{"formula": "IrPd2NiGe2", "sg": "P4/nmm", "case": "In substituting for Pd (9-fold site), 25% In", "xc": "GGA-PBE", "mean density of states in a window of roughly ±0.4 eV centred on EF [states/eV per atom]": 0.370}
{"formula": "Ga1 Hf1 Zr1", "sg": "Ima2", "xc": "PW91", "mean density of states in a window of roughly ±0.4 eV centred on EF [states/eV per atom]": 0.985}
{"formula": "ScTaC2", "sg": "R-3m", "case": "Pb substituting for Ta, 1 in 7", "xc": "GGA-PBEsol", "mean density of states in a window of roughly ±0.4 eV centred on EF [states/eV per atom]": 0.243}
{"formula": "Au3 In1 Pd1 Sn3", "sg": "Pm", "case": "Sb at the Sn position (Sb(Sn)) (next to 3 Au, 2 Pd and 2 Sn), Sb doping level: 8.33%", "xc": "DFT-LDA", "remark": "doubtful: the cells may differ in a second way, such as a distortion that only some of them made, so their differences needn't come from the stated change", "mean density of states in a window of roughly ±0.4 eV centred on EF [states/eV per atom]": 0.360}
{"formula": "HfGe2", "sg": "Cmcm", "xc": "optB86b-vdW", "mean density of states in a window of roughly ±0.4 eV centred on EF [states/eV per atom]": 0.277}
{"formula": "K1 Ni2 Se2", "sg": "I4/mmm", "case": "neutral Ni on the Se site (Ni(Se)), supercell size: 25 atoms", "xc": "r2SCAN meta-GGA", "remark": "doubtful: the cells may be in different spin or electronic states, so their differences needn't come from the stated change", "mean density of states in a window of roughly ±0.4 eV centred on EF [states/eV per atom]": 0.730, "spin polarisation of the electronic states near the Fermi level [%]": -15.43, "total magnetic moment per cell [μB]": 9.476, "max. atomic spin moment ms [μB]": 0.917}
{"formula": "As1 Ti1", "sg": "P6₃/mmc", "xc": "r2SCAN meta-GGA", "mean density of states in a window of roughly ±0.4 eV centred on EF [states/eV per atom]": 0.493}
{"formula": "HfTi3N4", "sg": "Cmmm", "case": "O substituting for N (next to 1 Hf and 5 Ti), 25% O", "xc": "revPBE+SOC", "mean density of states in a window of roughly ±0.4 eV centred on EF [states/eV per atom]": 0.379}
{"formula": "LaGdH6", "sg": "R-3m", "case": "neutral Gd vacancy, 32-atom cell", "xc": "GGA-PBEsol", "remark": "doubtful", "mean density of states in a window of roughly ±0.4 eV centred on EF [states/eV per atom]": 0.114, "spin polarisation of the electronic states near the Fermi level [%]": 8.38}
{"formula": "Cl3 P3 Sb4", "sg": "Pm", "case": "S at the Cl position (S(Cl)) (site 6 of 6), S doping level: 16.7%", "xc": "DFT-LDA", "mean density of states in a window of roughly ±0.4 eV centred on EF [states/eV per atom]": 0.187}
{"formula": "Ag3 Sb1", "sg": "Pmm2", "case": "-0.5% biaxial strain in the (001) plane", "xc": "PBE+D4", "mean density of states in a window of roughly ±0.4 eV centred on EF [states/eV per atom]": 0.280}
{"formula": "Ti2CrCN2", "sg": "P-3m1", "case": "S substituting for C, 1 in 4", "xc": "GGA-PBEsol", "mean density of states in a window of roughly ±0.4 eV centred on EF [states/eV per atom]": 0.405, "spin polarisation of the electronic states near the Fermi level [%]": -1.39, "total magnetic moment per cell [μB]": 7.619, "max. atomic spin moment ms [μB]": 2.248}
{"formula": "Al2 C1 N1 Zr4", "sg": "P3̄m1", "case": "P at the C position (P(C)), 1/4 substitution", "xc": "SCAN", "mean density of states in a window of roughly ±0.4 eV centred on EF [states/eV per atom]": 0.366}
{"formula": "Ga2 In1 P1 Sb2", "sg": "P3m1", "case": "Sn at the Sb position (Sn(Sb)) (next to 3 Ga and 1 In), 1/8 substitution", "xc": "DFT-LDA", "mean density of states in a window of roughly ±0.4 eV centred on EF [states/eV per atom]": 0.167}
{"formula": "Ge2SbGaTe5", "sg": "P3m1", "case": "neutral Ge vacancy (site 1 of 2), 36-atom cell", "xc": "rVV10", "remark": "doubtful", "mean density of states in a window of roughly ±0.4 eV centred on EF [states/eV per atom]": 0.436}
{"formula": "CuPt-ordered InGaSb₂", "sg": "R3m", "xc": "r2SCAN meta-GGA", "mean density of states in a window of roughly ±0.4 eV centred on EF [states/eV per atom]": 0.021}
{"formula": "Si2 Ta1 Ti1", "sg": "R3̄m", "case": "Zr at the Ta position (Zr(Ta)), Zr doping level: 14.3%", "xc": "GGA-PBEsol", "mean density of states in a window of roughly ±0.4 eV centred on EF [states/eV per atom]": 0.533}
{"formula": "Al6 Nb1 Ti1", "sg": "C2/m", "case": "Ga at the Al position (Ga(Al)) (next to 8 Al, 1 Nb and 3 Ti), 1/18 substitution", "xc": "r2SCAN meta-GGA", "mean density of states in a window of roughly ±0.4 eV centred on EF [states/eV per atom]": 0.300}
{"formula": "cubic Laves phase CaAl₂", "xc": "WC", "mean density of states in a window of roughly ±0.4 eV centred on EF [states/eV per atom]": 0.523}
{"formula": "rock-salt ThN", "case": "S at the N position (S(N)), 1/16 substitution", "xc": "r2SCAN+SOC", "mean density of states in a window of roughly ±0.4 eV centred on EF [states/eV per atom]": 0.429}
{"formula": "B4 N3 P1", "sg": "Cm", "xc": "GFN1-xTB (tight binding)", "mean density of states in a window of roughly ±0.4 eV centred on EF [states/eV per atom]": 0.153}
{"formula": "AlB2-type NbB₂", "sg": "P6/mmm", "xc": "DFT-LDA", "mean density of states in a window of roughly ±0.4 eV centred on EF [states/eV per atom]": 0.333}
{"formula": "fcc Mg", "case": "substitutional Au (Au(Mg)), 1/27 substitution", "xc": "GGA-PBEsol", "mean density of states in a window of roughly ±0.4 eV centred on EF [states/eV per atom]": 0.467}
{"formula": "Nb1 O8 Ru2 Ti1", "sg": "Cmm2", "xc": "GGA-PBEsol", "mean density of states in a window of roughly ±0.4 eV centred on EF [states/eV per atom]": 0.378}
{"formula": "Sc1 Si1 Zn1", "sg": "P6̄m2", "xc": "DFT-LDA", "mean density of states in a window of roughly ±0.4 eV centred on EF [states/eV per atom]": 0.400}
{"formula": "Al1 Ni1 Zr1", "sg": "P6̄2m", "xc": "vdW-DF-cx", "mean density of states in a window of roughly ±0.4 eV centred on EF [states/eV per atom]": 0.585}
{"formula": "Ge1 Si3 Ti2", "sg": "C2", "xc": "r2SCAN meta-GGA", "mean density of states in a window of roughly ±0.4 eV centred on EF [states/eV per atom]": 0.326}
{"formula": "C1 Nb1 Ta1", "sg": "P3m1", "case": "neutral Nb on the Ta site (Nb(Ta)), supercell size: 27 atoms", "xc": "GGA-PBE", "mean density of states in a window of roughly ±0.4 eV centred on EF [states/eV per atom]": 0.379}
{"formula": "rock-salt TiC", "sg": "Fm3̄m", "case": "neutral C vacancy (V(C)), supercell size: 32 atoms", "xc": "WC", "mean density of states in a window of roughly ±0.4 eV centred on EF [states/eV per atom]": 0.236}
{"formula": "Hf1 N3 Ti1 Zr1", "sg": "P3m1", "case": "neutral Zr on the Ti site (Zr(Ti)), supercell size: 24 atoms", "xc": "r2SCAN meta-GGA", "mean density of states in a window of roughly ±0.4 eV centred on EF [states/eV per atom]": 0.329}
{"formula": "Si1 Sn1", "sg": "Ama2", "case": "neutral H interstitial defect (Hᵢ), supercell size: 48 atoms", "xc": "GGA-PBEsol", "mean density of states in a window of roughly ±0.4 eV centred on EF [states/eV per atom]": 0.369}
{"formula": "B5 Mo9 P1", "sg": "C2/m", "case": "widely separated impurity pair", "xc": "LAK", "mean density of states in a window of roughly ±0.4 eV centred on EF [states/eV per atom]": 0.539}